Simulation summary

We ran RPBE//r²SCAN+rVV10 on the reaction Al(OH)* + 2 F* → Al vacancy + AlF2(OH)(g) at a top Al atom (originally bonded to 3 O and 3 F) on fluorinated α-Al2O3(0001) with 15.3 F/nm² (surface unit cell of 1.37 nm²) (remark: not checked against measurements) and found that its etch product desorption energy is 2.50 eV.
We ran ωB97M-V//r²SCAN+rVV10 on the reaction Al(CO)2* + 3 F* → Al vacancy + AlF3(CO)2(g) at a top Al atom (originally bonded to 5 F) on α-AlF3(01-12) at its fivefold site (1.92 nm² cell) (remark: not checked against measurements; a state may be metastable) and found that its etch product desorption energy is 3.51 eV.